Computed values

- Al3Ga5Sb3As5 (space group P3m1): PET-OMAD-S (machine-learned potential) bulk modulus 58 GPa
- Mn4WVTi2 (space group R-3m): PET-OMat-S (machine-learned potential) bulk modulus 208 GPa
- zinc-blende hafnium carbide: PBEsol bulk modulus 166 GPa; vs measured: HfC (Fm-3m): bulk modulus = 241 GPa (298 K)
- PdPtFe2 (space group I4/mmm): EAM (force field) bulk modulus 195 GPa